DFT results

r2SCAN gives Tl3Zn2PdF9 (P-3m1) a magnetization M of 0.00 Bohr magnetons per atom. r2SCAN predicts that tetragonal Ga3PdCo2 (P4/mmm, #123) has a magnetization M of 0.27 Bohr magnetons per atom. r2SCAN+U gives Ba2PtNpO6 (C2/m) a Np spin moment magnitude (with SOC) of 0.94 Bohr magnetons. r2SCAN gives tetragonal Cu2CaP2 (P4/nmm, #129) a number of electrons in occupied 3d states per Cu atom of 9.7, an occupied Cu 3d band center relative to the Fermi level of -3.54 eV, a number of electrons in occupied 3p states per P atom of 4.2 and an occupied P 3p band center relative to the Fermi level of -3.88 eV.